gaseous AlF(CH3)2 was studied in RPBE//r2SCAN+rVV10 (remark: only r2SCAN+rVV10 has a lab check's verdict), where its dimerisation energy (per dimer, negative if bound) equals -1.40 eV.